{"formula": "NpCl4", "sg": "I41/amd", "case": "(110) surface, 14.5 Å film", "xc": "r2SCAN", "E_vac − E_CBM [eV]": 7.17}
{"formula": "stannic selenide", "case": "nanosheet", "xc": "PBEsol", "E_vac − E_CBM [eV]": 5.24}
{"formula": "dilithium oxide", "sg": "No. 136", "case": "(001) surface, t_film = 12.2 Å", "xc": "PBEsol", "E_vac − E_CBM [eV]": 1.79}
{"formula": "La2 O1 S2", "sg": "No. 36", "case": "(010) surface, t_film = 7.6 Å", "xc": "r2SCAN", "E_vac − E_CBM [eV]": 2.49}